When MoOCl4 adsorbed on a full inhibitor layer of (dimethylamino)trimethylsilane (bound by SiMe3(NMe2) + H* → SiC3H9* + C2H7N; 2.8 per nm²), less one molecule per cell, on a-SiO2 with a surface OH coverage of 4.1 per nm² (1.45 nm² of surface per supercell) is calculated with r2SCAN+rVV10 (remark: not checked against measurements; one patch of a glass that a learned potential made; the slab has a lower form), the adsorption energy for molecular (undissociated) adsorption, negative if favourable is -0.63 eV.